Formula, Symmetry, Method, Remark, Formation energy from the elements [eV/atom], experimental value
tetragonal Mg2SiO4, No. 122, PBEsol, -, -2.83, "Mg2SiO4 (forsterite, Pnma): formation enthalpy = -2173 kJ/mol (298.15 K)"
tetragonal CaSiAs2, No. 122, PET-OMat-S (machine-learned potential), -, -0.55, -
monoclinic BeAlSiP3, No. 9, PET-OMat-S+D3(BJ) (machine-learned potential), -, -0.42, -
rhombohedral RaGa2Br6, No. 146, LAK, doubtful: it includes the strain energy of another functional's geometry, -1.56, -
ZrCu2Ge, P63/mmc, r²SCAN, -, -0.35, -
rhombohedral Ca2OS, No. 166, RPA@r2SCAN, -, -2.73, -
monoclinic Zn7S4TeSe2, No. 8, PBEsol, -, -0.70, -
trigonal SbNO, No. 145, PBEsol, doubtful: two programs disagree under PBEsol, -0.02, -